Simulation summary

As₂SiZn (R3m), (112̄0) plane strained biaxially by +2% by optB88-vdW => lowest zone-center optical phonon frequency (negative if imaginary) 56.87 1/cm
L12 InPt₃, under uniaxial strain of +1.2% in the [001] direction by r2SCAN => lowest zone-center optical phonon frequency (negative if imaginary) 96.93 1/cm